Simulation summary

The reaction HfCl4 → HfCl3* + Cl* at a full inhibitor layer of pivalic acid (bound by tBuCOOH → C5H9O2* + ½ H2; 3.8 per nm²), less one molecule per cell, on clean Ru(0001) (1.57 nm² cell) was studied in rev-vdW-DF2//r2SCAN+rVV10 (remark: not checked against measurements; the inhibitors move aside, over an unknown barrier; the top may be a constrained point on the way into the layer), where its transition-state energy (relative to the separated reactants) equals 0.27 eV and its shift of the transition-state energy by the inhibitor (inhibited less uninhibited surface, each at its best site) equals 2.60 eV.

Within r2SCAN+rVV10, the reaction Mo(CO)6 → Mo(CO)5* + CO at a full inhibitor layer of acetic acid (bound by AcOH + NH2* → C2H3O2* + NH3; 4.3 per nm²), less one molecule per cell, on amorphous Si3N4 with 4.3 NH2 and 4.3 NH per nm² (1.16 nm² cell) (remark: not checked against measurements; its edge-sharing tetrahedra may be unusually reactive; one patch of a glass that a learned potential made; the slab has a lower form) is found to have a transition-state energy (relative to the separated reactants) of 0.56 eV, an activation barrier (from the adsorbed state) of 1.19 eV, a shift of the transition-state energy by the inhibitor (inhibited less uninhibited surface, each at its best site) of 0.02 eV, a reaction energy (from the separated reactants to the adsorbed products) of 0.19 eV and a reaction energy (from the separated reactants to the separated products) of 0.36 eV.